DFT results

PBE+D3(BJ) gives an atomically thin sheet of monoclinic GaIn<sub>2</sub>Se<sub>3</sub> (#8) (2-layer stack) an electron affinity of 4.5 eV. PBE0@PBE gives the (11-20) surface plane of trigonal ordered InP<sub>0.5</sub>As<sub>0.5</sub> (#156) (film 8.4 angstroms in thickness) an electron affinity of 3.4 eV. r2SCAN gives the (010) surface plane of monoclinic ordered Mg<sub>0.25</sub>Zn<sub>0.75</sub>O (#8) (film 8.1 angstroms in thickness) an electron affinity of 3.8 eV. LDA predicts that the (100) surface plane of tetragonal ordered Hf<sub>0.5</sub>Ti<sub>0.5</sub>O<sub>2</sub> (#113) (film 9.3 angstroms in thickness) has an electron affinity of 4.9 eV. HSEsol predicts that substitutional I on the S site (I<sub>S</sub>) (next to 1 Pt and 2 Zr) in a sheet of PtZrS<sub>2</sub>Se<sub>2</sub> (I doping level: 8.33%) (remark: doubtful) has an electron affinity of 5.3 eV. PBEsol predicts that a neutral Te vacancy (next to 2 Bi and 1 In) in a sheet of Bi2InSbTe6 (20-atom cell) (remark: doubtful) has an electron affinity of 4.7 eV. LDA predicts that the (111) surface of Cu2O (Pn-3m) (4.9 Å film) has an electron affinity of 4.8 eV. Experiment gives Cu2O (cuprite, Pn-3m) an electron affinity of 3.1 eV (300 K, approximate). PBEsol gives the (010) surface plane of orthorhombic SnGe<sub>5</sub> (#44) (slab thickness 18.5 Å, H-passivated) an electron affinity of 4.0 eV. r2SCAN gives the (010) surface of In2Ga3As5 (Cm) (8.2 Å film) an electron affinity of 3.8 eV. PBEsol+D3(BJ) gives the (110) surface plane of zincblende boron monophosphide (film 9.6 angstroms in thickness) an electron affinity of 5.2 eV. LDA gives the (0001) surface plane of 4H-germanium (slab thickness 13.2 Å, H-passivated) an electron affinity of 4.3 eV. r2SCAN+D3(BJ) gives an atomically thin sheet of alpha-tin(II) oxide (#129) (1L) an electron affinity of 2.3 eV. In experiments on SnO (P4/nmm), the electron affinity is 3.8 eV (printed film about 4 nm thick, UPS). PBE predicts that the (001) surface plane of monoclinic AlGaS<sub>3</sub> (#12) (film 20.6 angstroms in thickness) has an electron affinity of 5.2 eV. r2SCAN gives the (010) surface plane of orthorhombic In<sub>3</sub>AsSb<sub>2</sub> (#44) (film 20.7 angstroms in thickness) an electron affinity of 4.4 eV. PBE predicts that the (11-20) surface plane of trigonal Ga<sub>3</sub>AsSb<sub>2</sub> (#156) (film 8.6 angstroms in thickness) has an electron affinity of 4.0 eV. LDA predicts that a sheet of SnPt2S2Se4 (C2) (1 layer) has an electron affinity of 4.6 eV. LDA predicts that an atomically thin sheet of alpha-gallium monotelluride (2-layer stack) has an electron affinity of 3.8 eV. r2SCAN predicts that the (010) surface of LaTaO4 (P2/c) (11.3 Å film) has an electron affinity of 2.6 eV. HSE06@PBE predicts that the (100) surface plane of tetragonal Ga<sub>2</sub>LiNaTe<sub>4</sub> (#82) (film 6.8 angstroms in thickness) has an electron affinity of 3.5 eV. MS2 gives the (010) surface plane of orthorhombic RbCsSiBrI<sub>5</sub> (#44) (film 11.9 angstroms in thickness) an electron affinity of 5.0 eV. PBE+D3 gives the (100) surface plane of orthorhombic ordered In<sub>0.8</sub>Al<sub>0.2</sub>P (#44) (film 4.1 angstroms in thickness) an electron affinity of 3.5 eV. PBEsol gives the (110) surface plane of chalcopyrite CGSe (film 5.9 angstroms in thickness) an electron affinity of 4.8 eV. Measurements on CuGaSe2 (I-42d) find an electron affinity of 4 eV. rev-vdW-DF2 gives a thin film exposing the (11-20) face of AlBN<sub>2</sub> (about 7 Å thick, with antimony in place of the outermost nitrogen) an electron affinity of 3.9 eV. BLYP gives an atomically thin sheet of ordered GaTe<sub>0.5</sub>Se<sub>0.5</sub> an electron affinity of 3.8 eV. PBE+D3(BJ) predicts that an atomically thin sheet of monoclinic MoW<sub>2</sub>S<sub>5</sub>Se (#8) (2-layer stack) (remark: doubtful) has an electron affinity of 4.2 eV. r2SCAN+SOC gives the (110) surface plane of tetragonal ordered Sc<sub>0.5</sub>In<sub>0.5</sub>N (#123) (film 9.2 angstroms in thickness) an electron affinity of 3.7 eV. PBE predicts that the (11-20) surface of MgZnO2 (P3m1) (6.5 Å film) has an electron affinity of 3.5 eV. PBE+D3(BJ) predicts that an atomically thin sheet of orthorhombic diantimony tritelluride (#62) (2-layer stack) has an electron affinity of 4.1 eV. LDA gives the (10-10) surface plane of wurtzite Si<sub>0.5</sub>Ge<sub>0.5</sub> (#186) (slab thickness 10.2 Å, H-passivated) an electron affinity of 3.6 eV. vdW-DF-cx predicts that the (010) surface plane of orthorhombic cadmium monoantimonide (#61) (film 4.1 angstroms in thickness) has an electron affinity of 3.5 eV. WC gives a sheet of Bi2BrCl5 (remark: doubtful) an electron affinity of 4.5 eV. HSE06 predicts that the (110) surface of rock-salt CsCl (Fm-3m) (9.7 Å film) has an electron affinity of 1.0 eV.